Computed values

ordered Cd0.5Hg0.25Mg0.25S (Pmm2); HSE06 hybrid DFT; computed direct band gap: 1.965 eV
TiMg (P-6m2); TM (remark: doubtful: it includes the strain energy of another functional's geometry); formation energy: 0.1 eV/atom
RbMgSbI6 (P312); vdW-DF-C09 (remark: doubtful: it relaxed to a cell whose proportions differ from the given one's by over 8%); volume: 43 Å3/atom
ordered Sr0.5Ca0.5Ir2Ge2 (Cmmm), (001) in-plane biaxial strain of +1.5%; SCAN; D(E) averaged from about 0.2 eV below to about 0.2 eV above E_F: 0.246 states/eV per atom; strain-induced change in total energy: 6.190 meV per atom; average in-plane normal stress (+ tensile, − compressive): 3.589 GPa
B1 yttrium(III) nitride, (001) in-plane biaxial strain of +1%; vdW-DF; strain-induced change in total energy: 2.949 meV per atom; average in-plane normal stress (+ tensile, − compressive): 3.082 GPa
Mn2LuSi2 (I4/mmm); DFT (PBEsol); minimum optical phonon frequency ω_min at the Γ point (imaginary modes negative): 133.6 cm⁻¹
WSnSrO6 (P312); PBE0-1/3; incompressibility: 99 GPa
BaCoIn3 (Pm-3m), on the lattice of BaRuIn3; r2SCAN meta-GGA (remark: doubtful); electron spin polarization in an energy window around E_F: 7.89 %
ZnInMg5 (P4/mmm); DFT (PBEsol); formation energy: 0.0 eV/atom
hexagonal delafossite CuScO2; r²SCAN+D3(BJ)-ATM (remark: without LO-TO splitting); top zone-centre optical mode: 752 cm⁻¹
In2Pt2Ba (I4/mmm), pressure: 3 GPa; HISS; volume: 23 Å3/atom
zinc-blende tin monocarbide; DFT (PBEsol); mixing energy relative to C and Sn in the Fd-3m structure: 752.7 meV per atom